Ca2Sn (Pnma) by r²SCAN => magnetic moment per atom 0.0 μ_B/atom
RbCuO (I4/mmm) by r²SCAN => formation energy -1.1 eV/atom